Relaxed structures from a DFT study of SiH2Cl2 adsorbed on Ni/Si-terminated NiSi(111) precovered with 1.3 iPr-amd per nm²

They can include metastable forms and reference structures, such as a clean host or a free molecule. Learned potentials proposed many of the starting structures, and made any amorphous part.

A slab (C16Cl2H36N4Ni56Si65), relaxed in rev-vdW-DF2 with the first 68 atoms held:
179
Lattice="12.7812 0 0 -2.3901 12.0786 0 0 0 27.5" pbc="T T F"
Si 12.391 1.375 6
Si 5.402 4.395 6
Si 11.195 7.415 6
Si 4.207 10.434 6
Ni 7.761 0.351 6.214
Ni 0.773 3.371 6.214
Ni 6.566 6.391 6.214
Ni -0.422 9.41 6.214
Si 2.795 2.331 6.349
Si 8.588 5.351 6.349
Si 1.6 8.37 6.349
Si 7.393 11.39 6.349
Si 8.068 2.721 6.425
Si 1.08 5.741 6.425
Si 6.873 8.76 6.425
Si -0.115 11.78 6.425
Ni 10.09 1.681 6.56
Ni 3.102 4.701 6.56
Ni 8.895 7.721 6.56
Ni 1.907 10.74 6.56
Si 5.46 0.657 6.774
Si 11.253 3.677 6.774
Si 4.265 6.697 6.774
Si 10.058 9.716 6.774
Ni 4.741 2.824 7.511
Ni 10.534 5.844 7.511
Ni 3.546 8.863 7.511
Ni 9.339 11.883 7.511
Ni 1.213 1.257 7.78
Ni 7.007 4.277 7.78
Ni 0.018 7.296 7.78
Ni 5.811 10.316 7.78
Si 7.483 0.404 8.517
Si 0.494 3.424 8.517
Si 6.288 6.443 8.517
Si -0.701 9.463 8.517
Ni 8.646 2.4 8.731
Ni 1.658 5.42 8.731
Ni 7.451 8.439 8.731
Ni 0.463 11.459 8.731
Si 10.668 1.36 8.866
Si 3.16 1.75 8.942
Si 3.68 4.379 8.866
Si 8.953 4.77 8.942
Si 9.473 7.399 8.866
Si 1.965 7.789 8.942
Si 2.485 10.419 8.866
Si 7.758 10.809 8.942
Ni 5.182 0.71 9.077
Ni 10.975 3.73 9.077
Ni 3.987 6.749 9.077
Ni 9.78 9.769 9.077
Si 6.345 2.706 9.291
Si -0.643 5.725 9.291
Si 5.15 8.745 9.291
Si -1.838 11.765 9.291
Ni -0.167 1.853 10.028
Ni 5.627 4.873 10.028
Ni -1.362 7.892 10.028
Ni 4.432 10.912 10.028
Ni 9.087 0.286 10.296
Ni 2.099 3.305 10.296
Ni 7.892 6.325 10.296
Ni 0.903 9.345 10.296
Si 8.368 2.453 11.033
Si 1.38 5.472 11.033
Si 7.173 8.492 11.033
Si 0.185 11.512 11.033
Ni 3.726 1.419 11.247
Ni 2.534 7.467 11.224
Ni 8.34 10.507 11.245
Ni 9.488 4.463 11.278
Si 5.728 0.356 11.403
Si 11.511 3.391 11.413
Si 4.028 3.795 11.444
Si 4.558 6.424 11.372
Si 10.347 9.435 11.405
Si 11.023 0.795 11.478
Ni 6.03 2.716 11.52
Si 9.828 6.827 11.454
Si 2.825 9.846 11.491
Ni -0.938 5.765 11.576
Ni 4.869 8.783 11.596
Ni -2.133 11.811 11.592
Si 6.065 10.757 11.71
Si 1.442 1.724 11.793
Si 0.247 7.767 11.781
Si 7.195 4.732 11.873
Ni 0.69 3.894 12.524
Ni -0.488 9.952 12.525
Ni 7.635 0.888 12.605
Ni 6.488 6.93 12.598
Ni 2.91 5.314 12.827
Ni 8.756 8.379 12.837
Ni 9.909 2.327 12.857
Ni 1.827 11.42 12.957
Si 2.205 7.382 13.614
Si 7.996 10.41 13.645
Ni 11.432 0.428 13.727
Si 3.405 1.35 13.657
Ni 4.491 3.448 13.655
Si 9.183 4.399 13.667
Ni 10.305 6.481 13.682
Ni 3.303 9.483 13.693
Si 6.532 2.504 13.799
Si 4.846 5.846 13.849
Ni 5.674 10.522 13.844
Si -0.562 5.329 13.93
Ni 1.031 1.563 13.978
Si 11.898 2.816 13.97
Ni -0.148 7.61 13.97
Si 5.17 8.315 14.008
Si 10.726 8.862 13.979
Si -1.789 11.372 13.963
Si 3.841 11.84 14.135
Si 9.171 0.503 14.233
Si 2.26 3.491 14.249
Ni 6.849 4.771 14.178
Si 1.078 9.545 14.217
Si 8.125 6.679 14.285
H 10.385 2.045 15.766
H 4.965 3.745 15.903
H 9.246 8.452 15.882
H 2.56 10.744 15.9
N 8.7 0.92 15.969
N 4.162 12.001 16.008
N 6.412 5.171 16.116
N 7.831 6.995 16.055
H 8.571 3.57 16.534
H 3.908 5.997 16.54
C 7.626 0.43 16.637
C 9.767 1.752 16.631
H 7.135 9.567 16.597
H 4.117 0.84 16.742
C 5.331 4.363 16.745
C 6.94 6.212 16.73
H 2.04 7.08 16.687
C 8.667 8.027 16.72
C 3.099 11.232 16.733
H -0.33 7.775 16.915
H 11.112 0.095 16.997
H 4.399 9.519 17.034
H 10.29 6.652 17.107
C 9.293 3.087 17.209
H 3.221 4.479 17.15
C 4.098 5.144 17.211
H 6.514 2.642 17.271
H 10.171 3.748 17.29
C 7.911 9.227 17.301
C 4.433 0.025 17.412
Si 0.772 6.942 17.433
H 8.631 10.049 17.432
C 10.732 0.979 17.529
Cl 0.2 4.956 17.456
C 3.601 10.055 17.573
H 1.157 11.482 17.619
H 11.596 1.627 17.744
C 9.711 7.412 17.654
H 2.764 9.354 17.709
C 5.846 3.356 17.768
H 10.404 8.197 17.995
C 7.684 0.401 18.143
C 6.548 6.6 18.134
H 5.757 7.367 18.094
H 4.992 2.798 18.181
H 8.847 3.02 18.212
H 4.157 5.522 18.241
H 7.448 9.039 18.279
H 4.762 0.462 18.366
H 10.298 0.663 18.488
H 8.211 1.273 18.533
H 9.284 6.935 18.548
H 5.85 11.585 18.466
H 6.691 0.376 18.591
H 6.394 3.811 18.606
H 3.957 10.328 18.574
H 6.164 5.748 18.695
H 7.389 7.018 18.688
Cl 1.14 7.515 19.4

A slab (C16Cl2H36N4Ni56Si65), relaxed in rev-vdW-DF2 with the first 68 atoms held:
179
Lattice="12.7812 0 0 -2.3901 12.0786 0 0 0 27.5" pbc="T T F"
Si 12.391 1.375 6
Si 5.402 4.395 6
Si 11.195 7.415 6
Si 4.207 10.434 6
Ni 7.761 0.351 6.214
Ni 0.773 3.371 6.214
Ni 6.566 6.391 6.214
Ni -0.422 9.41 6.214
Si 2.795 2.331 6.349
Si 8.588 5.351 6.349
Si 1.6 8.37 6.349
Si 7.393 11.39 6.349
Si 8.068 2.721 6.425
Si 1.08 5.741 6.425
Si 6.873 8.76 6.425
Si -0.115 11.78 6.425
Ni 10.09 1.681 6.56
Ni 3.102 4.701 6.56
Ni 8.895 7.721 6.56
Ni 1.907 10.74 6.56
Si 5.46 0.657 6.774
Si 11.253 3.677 6.774
Si 4.265 6.697 6.774
Si 10.058 9.716 6.774
Ni 4.741 2.824 7.511
Ni 10.534 5.844 7.511
Ni 3.546 8.863 7.511
Ni 9.339 11.883 7.511
Ni 1.213 1.257 7.78
Ni 7.007 4.277 7.78
Ni 0.018 7.296 7.78
Ni 5.811 10.316 7.78
Si 7.483 0.404 8.517
Si 0.494 3.424 8.517
Si 6.288 6.443 8.517
Si -0.701 9.463 8.517
Ni 8.646 2.4 8.731
Ni 1.658 5.42 8.731
Ni 7.451 8.439 8.731
Ni 0.463 11.459 8.731
Si 10.668 1.36 8.866
Si 3.16 1.75 8.942
Si 3.68 4.379 8.866
Si 8.953 4.77 8.942
Si 9.473 7.399 8.866
Si 1.965 7.789 8.942
Si 2.485 10.419 8.866
Si 7.758 10.809 8.942
Ni 5.182 0.71 9.077
Ni 10.975 3.73 9.077
Ni 3.987 6.749 9.077
Ni 9.78 9.769 9.077
Si 6.345 2.706 9.291
Si -0.643 5.725 9.291
Si 5.15 8.745 9.291
Si -1.838 11.765 9.291
Ni -0.167 1.853 10.028
Ni 5.627 4.873 10.028
Ni -1.362 7.892 10.028
Ni 4.432 10.912 10.028
Ni 9.087 0.286 10.296
Ni 2.099 3.305 10.296
Ni 7.892 6.325 10.296
Ni 0.903 9.345 10.296
Si 8.368 2.453 11.033
Si 1.38 5.472 11.033
Si 7.173 8.492 11.033
Si 0.185 11.512 11.033
Ni 3.724 1.42 11.214
Ni 2.529 7.476 11.235
Ni 8.333 10.478 11.217
Ni 9.496 4.462 11.26
Si 5.751 0.367 11.401
Si 11.517 3.375 11.415
Si 4.563 6.42 11.411
Si 9.822 6.838 11.443
Si 10.373 9.447 11.404
Si 11.008 0.774 11.5
Ni 6.024 2.733 11.527
Si 4.016 3.807 11.47
Ni -0.963 5.744 11.532
Si 2.841 9.845 11.469
Ni 4.864 8.786 11.592
Ni -2.129 11.81 11.575
Si 1.438 1.726 11.794
Si 6.043 10.788 11.796
Si 7.201 4.741 11.875
Si 0.227 7.752 11.86
Ni 7.701 0.898 12.523
Ni 0.701 3.903 12.519
Ni 6.491 6.956 12.624
Ni -0.476 9.975 12.602
Ni 2.934 5.368 12.849
Ni 8.764 8.404 12.837
Ni 1.769 11.44 12.837
Ni 9.927 2.355 12.871
Si 3.414 1.417 13.593
Si 9.236 4.442 13.646
Si 2.299 7.49 13.594
Si 8.021 10.472 13.591
Ni 11.503 0.491 13.724
Ni 4.514 3.506 13.684
Ni 10.331 6.524 13.664
Ni 3.338 9.578 13.708
Si 6.48 2.407 13.819
Si -0.538 5.384 13.825
Si -1.739 11.445 13.94
Ni 1.057 1.644 13.991
Si 11.897 2.86 14.016
Si 4.875 5.88 13.98
Si 5.258 8.44 13.977
Si 10.735 8.878 13.957
Ni 5.664 10.712 13.995
Si 3.73 11.946 13.994
Ni 6.912 4.744 14.173
Ni -0.016 7.733 14.151
Si 9.28 0.55 14.279
Si 2.288 3.566 14.284
Si 8.133 6.701 14.281
Si 1.128 9.747 14.263
H 8.22 8.947 15.705
H 1.069 11.972 15.722
H 0.61 5.695 15.874
N 0.875 9.975 16.047
H 5.736 3.23 16.109
N 7.919 6.964 16.059
N 0.445 7.716 16.127
N 6.908 4.891 16.178
H 8.025 2.44 16.447
H 10.514 2.821 16.619
C 8.181 8.324 16.616
C 0.998 11.34 16.625
C 0.616 6.379 16.745
H 10.344 8.06 16.672
C 7.434 5.923 16.803
H 2.786 6.545 16.775
C 0.749 8.825 16.771
H -1.163 11.579 16.76
C 6.333 3.725 16.894
H 3.155 11.158 16.91
H 11.29 5.911 16.972
H 6.052 8.595 16.998
C 7.402 2.715 17.314
C 9.547 8.5 17.289
C -0.265 11.813 17.35
H 2.139 5.029 17.439
C 1.981 6.119 17.396
C 7.018 8.882 17.444
H 9.757 9.577 17.391
H 7.066 9.98 17.435
C 2.285 11.602 17.416
H 4.837 0.611 17.466
H 2.168 0.83 17.461
H 0.036 2.529 17.53
C -0.582 5.951 17.592
Cl 11.111 0.198 17.748
H 6.926 1.795 17.688
Si 11.372 2.239 17.678
H 4.691 4.907 17.706
C 5.309 4.043 17.993
H -0.393 4.949 18.001
H 8.065 3.095 18.105
H 4.636 3.178 18.097
C 7.566 5.979 18.305
H 9.603 8.059 18.296
C 1.015 8.867 18.254
H 2.078 6.508 18.419
H -0.78 6.62 18.443
H 2.099 8.893 18.442
H 2.244 11.227 18.449
H -0.387 11.383 18.355
H 7.041 8.555 18.492
H 8.376 6.649 18.599
H 7.79 4.986 18.705
H 0.581 9.768 18.697
H 6.638 6.333 18.775
H 0.593 8.001 18.765
H 5.751 4.234 18.98
Cl 10.748 3.013 19.502

A slab (C16Cl2H36N4Ni56Si65), relaxed in rev-vdW-DF2 with the first 68 atoms held:
179
Lattice="12.7812 0 0 -2.3901 12.0786 0 0 0 27.5" pbc="T T F"
Si 12.391 1.375 6
Si 5.402 4.395 6
Si 11.195 7.415 6
Si 4.207 10.434 6
Ni 7.761 0.351 6.214
Ni 0.773 3.371 6.214
Ni 6.566 6.391 6.214
Ni -0.422 9.41 6.214
Si 2.795 2.331 6.349
Si 8.588 5.351 6.349
Si 1.6 8.37 6.349
Si 7.393 11.39 6.349
Si 8.068 2.721 6.425
Si 1.08 5.741 6.425
Si 6.873 8.76 6.425
Si -0.115 11.78 6.425
Ni 10.09 1.681 6.56
Ni 3.102 4.701 6.56
Ni 8.895 7.721 6.56
Ni 1.907 10.74 6.56
Si 5.46 0.657 6.774
Si 11.253 3.677 6.774
Si 4.265 6.697 6.774
Si 10.058 9.716 6.774
Ni 4.741 2.824 7.511
Ni 10.534 5.844 7.511
Ni 3.546 8.863 7.511
Ni 9.339 11.883 7.511
Ni 1.213 1.257 7.78
Ni 7.007 4.277 7.78
Ni 0.018 7.296 7.78
Ni 5.811 10.316 7.78
Si 7.483 0.404 8.517
Si 0.494 3.424 8.517
Si 6.288 6.443 8.517
Si -0.701 9.463 8.517
Ni 8.646 2.4 8.731
Ni 1.658 5.42 8.731
Ni 7.451 8.439 8.731
Ni 0.463 11.459 8.731
Si 10.668 1.36 8.866
Si 3.16 1.75 8.942
Si 3.68 4.379 8.866
Si 8.953 4.77 8.942
Si 9.473 7.399 8.866
Si 1.965 7.789 8.942
Si 2.485 10.419 8.866
Si 7.758 10.809 8.942
Ni 5.182 0.71 9.077
Ni 10.975 3.73 9.077
Ni 3.987 6.749 9.077
Ni 9.78 9.769 9.077
Si 6.345 2.706 9.291
Si -0.643 5.725 9.291
Si 5.15 8.745 9.291
Si -1.838 11.765 9.291
Ni -0.167 1.853 10.028
Ni 5.627 4.873 10.028
Ni -1.362 7.892 10.028
Ni 4.432 10.912 10.028
Ni 9.087 0.286 10.296
Ni 2.099 3.305 10.296
Ni 7.892 6.325 10.296
Ni 0.903 9.345 10.296
Si 8.368 2.453 11.033
Si 1.38 5.472 11.033
Si 7.173 8.492 11.033
Si 0.185 11.512 11.033
Ni 3.724 1.42 11.215
Ni 2.528 7.477 11.236
Ni 8.333 10.478 11.216
Ni 9.495 4.462 11.261
Si 5.75 0.366 11.402
Si 11.517 3.375 11.415
Si 4.562 6.42 11.411
Si 9.821 6.838 11.442
Si 10.373 9.447 11.404
Si 11.008 0.774 11.5
Ni 6.024 2.732 11.527
Si 4.016 3.807 11.47
Ni -0.964 5.744 11.531
Si 2.841 9.845 11.469
Ni 4.863 8.786 11.592
Ni -2.13 11.81 11.575
Si 1.438 1.726 11.794
Si 6.043 10.788 11.795
Si 7.2 4.741 11.874
Si 0.226 7.752 11.859
Ni 7.7 0.898 12.523
Ni 0.701 3.903 12.519
Ni 6.49 6.956 12.623
Ni -0.477 9.975 12.602
Ni 2.934 5.368 12.849
Ni 8.763 8.403 12.837
Ni 1.768 11.439 12.838
Ni 9.926 2.355 12.871
Si 3.413 1.417 13.594
Si 9.234 4.441 13.647
Si 2.297 7.489 13.596
Si 8.021 10.473 13.591
Ni 11.502 0.491 13.724
Ni 4.514 3.506 13.684
Ni 10.329 6.523 13.663
Ni 3.336 9.577 13.709
Si 6.48 2.406 13.819
Si -0.538 5.383 13.824
Si -1.74 11.445 13.94
Ni 1.056 1.644 13.991
Si 11.897 2.861 14.017
Si 4.875 5.88 13.979
Si 5.257 8.439 13.976
Si 10.733 8.878 13.956
Ni 5.663 10.712 13.994
Si 3.73 11.945 13.995
Ni 6.91 4.743 14.172
Ni -0.019 7.732 14.15
Si 9.279 0.55 14.278
Si 2.287 3.566 14.284
Si 8.132 6.701 14.28
Si 1.126 9.746 14.264
H 8.195 8.95 15.701
H 1.083 11.968 15.723
H 0.59 5.696 15.879
N 0.867 9.974 16.049
H 5.733 3.229 16.108
N 7.914 6.965 16.058
N 0.426 7.717 16.127
N 6.905 4.891 16.178
H 8.021 2.438 16.452
H 10.503 2.825 16.621
C 8.161 8.328 16.613
C 0.999 11.338 16.626
H 10.327 8.089 16.672
C 7.43 5.923 16.802
C 0.579 6.381 16.751
H 2.747 6.541 16.829
C 0.725 8.826 16.773
H -1.162 11.586 16.76
C 6.329 3.725 16.894
H 11.245 5.925 16.933
H 3.154 11.141 16.917
H 6.03 8.577 16.996
C 7.395 2.715 17.317
C 9.524 8.52 17.288
C -0.262 11.828 17.344
H 2.174 0.847 17.434
C 1.928 6.115 17.431
C 6.992 8.876 17.439
H 9.722 9.599 17.389
H 7.028 9.975 17.427
C 2.284 11.586 17.424
H 4.843 0.594 17.485
H 0.021 2.524 17.538
H 2.082 5.025 17.476
C -0.639 5.958 17.572
Cl 11.089 0.196 17.742
H 6.917 1.795 17.689
Si 11.356 2.236 17.68
H 4.682 4.907 17.697
C 5.302 4.046 17.989
H -0.464 4.952 17.98
H 8.056 3.094 18.11
H 4.632 3.179 18.097
C 7.565 5.979 18.304
H 9.584 8.079 18.294
C 0.964 8.87 18.26
H -0.849 6.625 18.421
H -0.383 11.418 18.358
H 2.003 6.503 18.456
H 7.02 8.553 18.489
H 2.045 8.882 18.47
H 2.238 11.203 18.453
H 8.376 6.649 18.596
H 7.789 4.986 18.703
H 0.533 9.777 18.693
H 6.638 6.334 18.776
H 0.521 8.011 18.765
H 5.742 4.243 18.976
Cl 10.729 3.005 19.507

A slab (C16Cl2H36N4Ni56Si65), relaxed in rev-vdW-DF2 with the first 68 atoms held:
179
Lattice="12.7812 0 0 -2.3901 12.0786 0 0 0 27.5" pbc="T T F"
Si 12.391 1.375 6
Si 5.402 4.395 6
Si 11.195 7.415 6
Si 4.207 10.434 6
Ni 7.761 0.351 6.214
Ni 0.773 3.371 6.214
Ni 6.566 6.391 6.214
Ni -0.422 9.41 6.214
Si 2.795 2.331 6.349
Si 8.588 5.351 6.349
Si 1.6 8.37 6.349
Si 7.393 11.39 6.349
Si 8.068 2.721 6.425
Si 1.08 5.741 6.425
Si 6.873 8.76 6.425
Si -0.115 11.78 6.425
Ni 10.09 1.681 6.56
Ni 3.102 4.701 6.56
Ni 8.895 7.721 6.56
Ni 1.907 10.74 6.56
Si 5.46 0.657 6.774
Si 11.253 3.677 6.774
Si 4.265 6.697 6.774
Si 10.058 9.716 6.774
Ni 4.741 2.824 7.511
Ni 10.534 5.844 7.511
Ni 3.546 8.863 7.511
Ni 9.339 11.883 7.511
Ni 1.213 1.257 7.78
Ni 7.007 4.277 7.78
Ni 0.018 7.296 7.78
Ni 5.811 10.316 7.78
Si 7.483 0.404 8.517
Si 0.494 3.424 8.517
Si 6.288 6.443 8.517
Si -0.701 9.463 8.517
Ni 8.646 2.4 8.731
Ni 1.658 5.42 8.731
Ni 7.451 8.439 8.731
Ni 0.463 11.459 8.731
Si 10.668 1.36 8.866
Si 3.16 1.75 8.942
Si 3.68 4.379 8.866
Si 8.953 4.77 8.942
Si 9.473 7.399 8.866
Si 1.965 7.789 8.942
Si 2.485 10.419 8.866
Si 7.758 10.809 8.942
Ni 5.182 0.71 9.077
Ni 10.975 3.73 9.077
Ni 3.987 6.749 9.077
Ni 9.78 9.769 9.077
Si 6.345 2.706 9.291
Si -0.643 5.725 9.291
Si 5.15 8.745 9.291
Si -1.838 11.765 9.291
Ni -0.167 1.853 10.028
Ni 5.627 4.873 10.028
Ni -1.362 7.892 10.028
Ni 4.432 10.912 10.028
Ni 9.087 0.286 10.296
Ni 2.099 3.305 10.296
Ni 7.892 6.325 10.296
Ni 0.903 9.345 10.296
Si 8.368 2.453 11.033
Si 1.38 5.472 11.033
Si 7.173 8.492 11.033
Si 0.185 11.512 11.033
Ni 3.72 1.424 11.232
Ni 9.501 4.454 11.248
Ni 2.523 7.488 11.229
Ni 8.332 10.474 11.218
Si 5.732 0.353 11.414
Si 11.514 3.378 11.415
Si 4.533 6.413 11.417
Si 10.363 9.427 11.422
Si 2.852 9.837 11.446
Si 11.011 0.77 11.489
Ni 6.014 2.725 11.524
Si 4.002 3.822 11.484
Si 9.824 6.824 11.467
Ni -0.945 5.758 11.592
Ni 4.867 8.768 11.556
Ni -2.129 11.795 11.574
Si 0.239 7.739 11.725
Si 1.438 1.719 11.793
Si 6.04 10.778 11.787
Si 7.205 4.723 11.859
Ni 7.69 0.88 12.52
Ni 0.686 3.889 12.515
Ni 6.495 6.928 12.598
Ni -0.486 9.943 12.606
Ni 8.74 8.387 12.838
Ni 1.761 11.379 12.847
Ni 9.924 2.337 12.871
Ni 2.914 5.405 12.91
Si 3.407 1.35 13.631
Si 9.236 4.425 13.622
Ni 3.38 9.511 13.625
Si 8.012 10.456 13.595
Ni 11.495 0.463 13.707
Ni 4.501 3.466 13.687
Ni 10.297 6.499 13.707
Si 6.437 2.346 13.811
Si 4.914 5.831 13.941
Ni -0.171 7.573 13.876
Si 5.282 8.414 13.914
Si -1.749 11.411 13.925
Ni 1.045 1.605 13.992
Si 11.894 2.834 14.025
Si -0.573 5.317 13.959
Si 10.7 8.851 13.991
Ni 5.666 10.69 13.983
Si 3.712 11.875 13.994
Si 2.281 7.351 14.118
Si 2.277 3.515 14.223
Ni 6.925 4.695 14.157
Si 1.177 9.486 14.153
Si 9.268 0.54 14.29
Si 8.098 6.691 14.284
H 0.454 11.403 15.732
H 8.372 8.872 15.768
H 3.042 5.555 15.889
H 7.274 2.685 15.982
N 2.286 7.442 16.014
N 1.271 9.547 15.981
N 7.799 6.94 16.066
N 7.202 4.713 16.151
H 6.033 8.942 16.614
C 0.755 10.799 16.608
H 10.831 2.049 16.742
H 4.973 3.235 16.666
C 2.764 6.223 16.722
C 8.108 8.273 16.658
C 1.848 8.533 16.663
H 9.67 11.957 16.665
C 7.138 3.393 16.824
H 0.784 5.332 16.8
C 7.503 5.821 16.795
H -1.281 10.097 16.754
H 2.74 11.686 16.761
H 4.782 6.99 16.948
H 10.189 7.777 17.071
C 6.907 8.992 17.281
C 1.798 11.657 17.33
H 3.798 0.606 17.388
C 5.767 3.061 17.411
H 9.236 3.483 17.403
H 7.157 10.057 17.405
C -0.528 10.567 17.402
Si 11.635 1.044 17.467
C 1.652 5.474 17.462
C 4.053 6.404 17.527
C 9.349 8.298 17.556
H 5.747 1.996 17.686
H 2.023 4.478 17.744
H 4.487 5.41 17.702
H 9.64 9.346 17.717
H -0.915 11.537 17.743
H 8.403 1.967 17.813
C 8.291 3.06 17.777
C 2.079 8.679 18.143
Cl 0.521 1.992 18.249
H 5.541 3.641 18.318
C 7.531 5.887 18.301
H 6.622 8.608 18.271
H 3.089 9.091 18.305
H -0.397 9.93 18.288
H 1.306 5.973 18.379
H 2.015 11.328 18.355
H 3.912 6.882 18.505
H 9.179 7.855 18.546
H 1.362 9.358 18.602
H 6.864 5.137 18.733
H 8.547 5.706 18.679
H 7.21 6.868 18.655
H 2.019 7.721 18.659
H 8.134 3.404 18.808
Cl 10.526 0.318 19.068
